Within r²SCAN (VASP), one Te atom replacing one Si atom at the (3,1)-type single Shockley SF on (0001) in SiC (space group No. 186) (4H, Zhdanov sequence towards the Si face, q = 0) is found to have a relaxation volume Ω$_{rel}$ in the bulk-like region distant from the fault of 11.0 Å³.

Re at the Zr position in baddeleyite (ZrO$_2$) (lowest formation energy configuration for each q) was studied in DD-r²SCAN (remark: not checked against measurements), where its relaxation volume for q = +1, E$_F$ at the VBM equals -6.8 Å³ and its defect relaxation volume in charge state +1 at E$_F$ = E$_{CBM}$ equals -6.5 Å³.